adsorbate-free monoclinic HfO2(001) surface, ordered monolayer of the thiol C12H26S (R-SH → RS* + H*, R = dodecyl, H* on a surface anion), packing density 2.53 molecules/nm², 2 per supercell | rev-vdW-DF2 (remark: this kind of calculation missed its lab check; such tilts were far too large; includes a rearrangement of the surface) | mean θ_tilt (tail axis to surface normal): 64 °
adsorbate-free TiN(100), ordered monolayer of the carboxylic acid C7H6O2 (R-COOH → RCOO* + ½ H2, R = phenyl), packing density 4.48 molecules/nm², 2 per supercell | rev-vdW-DF2 (remark: this kind of calculation missed its lab check; such tilts were far too large) | mean θ_tilt (tail axis to surface normal): 5.5 °
clean Cu(111), ordered monolayer of the thiol C11H24OS (R-SH → RS* + ½ H2, R = 11-hydroxyundecyl), packing density 5.21 molecules/nm², 2 per supercell | rev-vdW-DF2 (remark: this kind of calculation missed its lab check; without the metal adatoms that real thiolates bind; such tilts were far too large) | mean θ_tilt (tail axis to surface normal): 25 °
clean Mo(110), ordered monolayer of the alkyne C14H26 (R-C≡CH → RCC* + ½ H2, R = dodecyl), packing density 4.09 molecules/nm², 2 per supercell | rev-vdW-DF2 (remark: this kind of calculation missed its lab check; such tilts were far too large) | mean θ_tilt (tail axis to surface normal): 42.5 °